an O vacancy with added N near the interface of amorphous SiO2 on amorphous InGaZnO4 (model 2), 0.5 Å into the amorphous InGaZnO4 from interface 2 by TASK (remark: one site in one model; one charge is only metastable; the glass itself may hold the carrier; includes a wider rearrangement of the stack; an unsure charge correction; the same calculation in HSE06 missed its lab check) → (+5/+4) charge transition level above the VBM of amorphous InGaZnO4 -0.35 eV
O-site N with added F close to the a-Al2O3/a-InGaZnO4 interface, 0.2 Å from interface 1 on the amorphous InGaZnO4 side by TASK (remark: one site in one model; a metastable level in HSE06; the glass itself may hold the carrier; includes a wider rearrangement of the stack; its depth differs with its charge; the same calculation in HSE06 missed its lab check) → (+3/+2) charge transition level above the VBM of amorphous InGaZnO4 1.89 eV